crystal & space group & system & theory & remark & isotropic ¹⁷O hyperfine coupling a [MHz] & axial ¹⁷O hyperfine coupling b (A∥ = a + 2b) [MHz] \\
\hline
α-quartz SiO2 & P3221 & F on O's site next to interstitial H, charge -1, spin 1/2, about C1 symmetry, nucleus: O with 2 Si at 1.60 to 1.66 Å, 1.66 Å from the atom with the most spin & r2SCAN on HSE06 geometries & this charge is never the stable one; in a test radical the isotropic part was over 25% off the all-electron value & -58.0 & -14.3 \\